Calculated properties

Crystal, Case, Method, Remark, log10 k_des (s⁻¹) at 200 °C, log10 k_des (s⁻¹) at 300 °C, log10 k_des (s⁻¹) at 400 °C
cyclo[CH2CH2CH2CH2CH2CH2]* on Rh(111), -, detailed balance with unit sticking on optB88-vdW//rev-vdW-DF2, the same calculation in rev-vdW-DF2 missed its lab check on binding energies, 6.5, 8.0, 9.0
"CH3 adsorbed on the TiSi2 (131) facet terminated by silicon and titanium (C54 structure, a axis shortest, c axis longest)", -, detailed balance with unit sticking on rev-vdW-DF2, this method missed its lab check on binding energies, -7.0, -2.9, -0.1
"HCHO/MoSi2(110) (tetragonal phase, Mo/Si-terminated)", -, detailed balance with unit sticking on r2SCAN+rVV10//rev-vdW-DF2, the same calculation in rev-vdW-DF2 missed its lab check on binding energies, -4.9, -1.0, 1.7
C2H2 adsorbed on Al3Sc(111) exposing both Al and Sc atoms, -, detailed balance with unit sticking on r2SCAN+rVV10//rev-vdW-DF2, the same calculation in rev-vdW-DF2 missed its lab check on binding energies, -9.5, -4.9, -1.7
PhEt adsorbed on Mo(110), PhEt: ethylbenzene, detailed balance with unit sticking on optB88-vdW//rev-vdW-DF2, the same calculation in rev-vdW-DF2 missed its lab check on binding energies, -8.6, -3.9, -0.7
RuCp2 adsorbed on Ru(10-11), -, detailed balance with unit sticking on optB88-vdW//rev-vdW-DF2, the same calculation in rev-vdW-DF2 missed its lab check on binding energies, 3.0, 5.3, 6.9
Al(CH3CH(CH2)CH3)2(iPr-amd) adsorbed on Al/Co-terminated CoAl(110), "iPr-amd: N,N'-diisopropylacetamidinate", detailed balance with unit sticking on rev-vdW-DF2, this method missed its lab check on binding energies, 6.1, 8.9, 10.8
NO adsorbed on Cu(111), -, detailed balance with unit sticking on rev-vdW-DF2, this method missed its lab check on binding energies, 3.5, 5.7, 7.2
WCl5 adsorbed on Si-terminated tetragonal WSi2(112), -, detailed balance with unit sticking on r2SCAN+rVV10//rev-vdW-DF2, the same calculation in rev-vdW-DF2 missed its lab check on binding energies, -15.0, -9.3, -5.3
SiH3F adsorbed on the Si-terminated Mo3Si(110) surface, -, detailed balance with unit sticking on RPBE//rev-vdW-DF2, the same calculation in rev-vdW-DF2 missed its lab check on binding energies, 6.9, 8.6, 9.8
CH3CHCH2 adsorbate on Ru/Si-terminated RuSi(110) in the CsCl structure, -, detailed balance with unit sticking on optB88-vdW//rev-vdW-DF2, the same calculation in rev-vdW-DF2 missed its lab check on binding energies, 8.5, 10.0, 11.0
AlH(CH3)F adsorbed on the Al-terminated RuAl(100) surface, -, detailed balance with unit sticking on optB88-vdW//rev-vdW-DF2, the same calculation in rev-vdW-DF2 missed its lab check on binding energies, -6.2, -1.9, 1.0
SiI3OCH(CH2N(CH3)2)(CH3)* on NiSi(111) (Ni/Si termination), -, detailed balance with unit sticking on rev-vdW-DF2, this method missed its lab check on binding energies, 1.8, 4.9, 7.1
Al(CH3)Br2 adsorbed on the Al-terminated Al3Ta(110) surface, -, detailed balance with unit sticking on r2SCAN+rVV10//rev-vdW-DF2, the same calculation in rev-vdW-DF2 missed its lab check on binding energies, -5.6, -1.7, 1.1
CH3CCH on Ir(111), -, detailed balance with unit sticking on r2SCAN+rVV10//rev-vdW-DF2, the same calculation in rev-vdW-DF2 missed its lab check on binding energies, -17.7, -11.6, -7.3
WOF3 on W(110), -, detailed balance with unit sticking on RPBE//rev-vdW-DF2, the same calculation in rev-vdW-DF2 missed its lab check on binding energies, -15.1, -9.2, -5.0
SiH2Cl2 adsorbed on Si-terminated MnP-type RhSi(011) (axes b < a < c), -, detailed balance with unit sticking on r2SCAN+rVV10//rev-vdW-DF2, "the same calculation in rev-vdW-DF2 missed its lab check on binding energies; some starts fell apart, so it may be short-lived", 10.6, 11.4, 11.9
CH3C(CH3)O adsorbed on Ti5Si3(0001) exposing both Si and Ti atoms, -, detailed balance with unit sticking on rev-vdW-DF2, this method missed its lab check on binding energies; the program warned about an electronic state, -10.3, -5.3, -1.9
SiCl3N(CH3)2 adsorbed on CoSi(100) exposing both Co and Si atoms, -, detailed balance with unit sticking on rev-vdW-DF2, "this method missed its lab check on binding energies; an adsorbed state has a lower form, perhaps behind a barrier", 7.7, 9.4, 10.5
SiHI3 adsorbed on the Si-terminated CoSi2(111) surface, -, detailed balance with unit sticking on optB88-vdW//rev-vdW-DF2, the same calculation in rev-vdW-DF2 missed its lab check on binding energies, 9.5, 10.8, 11.7
aluminum with 3 CH3CH(CH2)CH3 ligands on the Al/Ni-terminated NiAl(110) surface, -, detailed balance with unit sticking on rev-vdW-DF2, "this method missed its lab check on binding energies; some starts fell apart, so it may be short-lived", 5.8, 8.0, 9.6
BH3 on Co(0001), -, detailed balance with unit sticking on optB88-vdW//rev-vdW-DF2, the same calculation in rev-vdW-DF2 missed its lab check on binding energies, -6.0, -2.0, 0.7
"CO–ScSi(010) adsorption system (scandium/silicon surface termination, Miller indices in the c < a < b setting)", -, detailed balance with unit sticking on optB88-vdW//rev-vdW-DF2, the same calculation in rev-vdW-DF2 missed its lab check on binding energies; the program warned about an electronic state, -1.3, 1.8, 3.9
NbCl3 adsorbed on Si-terminated NbSi2(10-12), -, detailed balance with unit sticking on RPBE//rev-vdW-DF2, the same calculation in rev-vdW-DF2 missed its lab check on binding energies; the surface itself rearranges, -11.0, -5.8, -2.1
Al(CH2CHCH2)(C2H5)2 adsorbed on IrAl(110) exposing both Al and Ir atoms, -, detailed balance with unit sticking on RPBE//rev-vdW-DF2, the same calculation in rev-vdW-DF2 missed its lab check on binding energies, 8.8, 10.8, 12.2
SiCl3CH3* on the Ni-terminated δ-Ni2Si(100) surface (axes b < a < c), -, detailed balance with unit sticking on r2SCAN+rVV10//rev-vdW-DF2, the same calculation in rev-vdW-DF2 missed its lab check on binding energies, 4.0, 6.1, 7.6